Simulation summary

formula, symmetry, method, resistivity times mean free path along worst axis [×10⁻¹⁶ Ω m²]
Gd3Au4Al2, C2/m, DFT-r2SCAN, 36.5
La3Ag2Zn2Si4, Immm, DFT-r2SCAN, 54.2